First-principles data

tetragonal FeCo3Zn4 (P4/mmm), -1.5% biaxial strain parallel to (001) by PBEsol+DMFT → computed band gap 0.0 eV
orthorhombic Ti3Sn (Pmmn) by vdW-DF2 → computed band gap 0.0 eV
orthorhombic ZrGeO4 (Cmmm) by GW (G0W0@PBE) → computed band gap 2.8 eV
rhombohedral MgCu4P2 (R-3m) by PBEsol → computed band gap 0.0 eV
trigonal Sn2WMoS8 (P3m1) by HSE06+D3(BJ) (remark: doubtful: the step to a band edge, which was taken from another method's bands, may not hold here) → computed band gap 0.3 eV
monoclinic MgTe2O5 (C2/c) by r2SCANh → computed band gap 3.5 eV
rhombohedral HfTi2Cr2N5 (R3m), under biaxial strain of +2.4% in the (0001) plane, other dimensions fixed by HSE06 → computed band gap 0.0 eV
cubic Cs3VTe4 (I-43m) by HSE06 → computed band gap 1.7 eV
trigonal Hf3ScBi2As2 (P3m1) by HSE06 → computed band gap 0.0 eV
triclinic Sn2BiSbTe5 (P1) by HSEsol → computed band gap 0.0 eV
scheelite CaWO4, [110]–[001] shear strain: +2.25% by HSE06 → computed band gap 5.6 eV
monoclinic As2Se3S (Cm) by rVV10 → computed band gap 0.6 eV